| crystal | symmetry | system | theory | result |
|---|---|---|---|---|
| InFeTa2O8 | Cm | - | LAK | largest spin moment on one atom 4.176 μB |
| MgInBr3 | Pnma | (010) surface, 5.9 Å film | HSEsol | electron affinity 2.7 eV |
| ZrRh2Cu | P4/mmm | - | LDA | density of states within about 0.4 eV of the Fermi level 0.831 states/eV per atom |
| InGaAl3Sb5 | Imm2 | (010) surface, 8.8 Å film | PBEsol | electron affinity 4.1 eV |
| Mg2Cd4TeSe5 | P1 | - | PET-OMat-S (machine-learned potential) | transverse speed of sound in a polycrystal 1.791 km/s; elastic Debye temperature 192.8 K |
| Sc4Al3N7 | R3m | - | HSE06 | formation energy -1.7 eV per atom |
| NbTi3O8 | Pmm2 | neutral Nb-on-Ti antisite (site 3 of 3), 24-atom cell | r2SCAN | mean outward shift of the defect site's first shell of neighbours 0.027 Å; largest shift of a host atom 0.078 Å |
| NbMoPt14 | P4/mmm | neutral nitrogen interstitial defect, 32-atom supercell | PBEsol | density of states within about 0.4 eV of the Fermi level 0.834 states/eV per atom |
| Sc4As3Te | Cmmm | molybdenum incorporated on the scandium sublattice (next to 5 As and 1 Te), 1 of 16 replaced | SCAN+rVV10 | density of states within about 0.4 eV of the Fermi level 0.317 states/eV per atom |
| Sr3BeN2O(1 1 0) slab | P4/mmm | 7.9 Å thick | BEEF-vdW | ionization potential 3.1 eV |
| YMn2GeSi | - | (100) film, about 8 Å thick, with Re for the outermost Mn | PBEsol+DMFT | largest lasting moment of a d shell in the paramagnet 0.846 μB; largest instantaneous moment of a d shell 2.153 μB; mass enhancement of the quasiparticles 1.448 |
| Sn2HgBi2(1 0 0) slab | P4/mbm | 12.9 Å thick | r2SCAN | mean distance to the nearest neighbour 3.159 Å; distance between the film's outermost nuclei 11.36 Å; shortest distance between two atoms 3.094 Å |